Computed values

crystal	case	theory	remark	O 1s XPS binding energy shift (initial-state approximation) referenced to the mean of all O sites in the defect-free film [eV]	initial-state ΔBE(O 1s) vs. the same atom without the defect [eV]
amorphous InGaZnO4 quenched at 270 K/ps	O atom (bonded to 2 In, 1 Ga and 1 Zn; to 1 In and 3 Zn without the defect; 2.76 Å from the defect) at an O vacancy with one H 3.5 Å away (charge -1; as H on metal; the missing O was bonded to 1 In and 3 Zn; the metals nearest to the vacant site are In at 1.6 Å, In at 1.8 Å, Zn at 2.0 Å, Zn at 3.6 Å and In at 3.9 Å)	DFT (r2SCAN)	not checked against measurements; a learned potential made the glass; metals trap two of the electrons, and in HSE06 such forms are almost never as stable as charge +1; includes a lasting rearrangement of the glass; without the cell's charged background, about 0.2 eV higher per unit of positive charge; with the core hole its sign may differ	0.25	0.09